Calculated properties

the GaI2(100) surface (No. 5) (t_film = 20.6 Å) was studied in rMS-RPBEl, where its CBM depth below vacuum equals 3.67 eV.
A S substitutional on O (site 2 of 4) in ScCu4In3O8 (No. 10) (site fraction 1/16) was studied in PBEsol, where its energy of substitution equals 2.60 eV.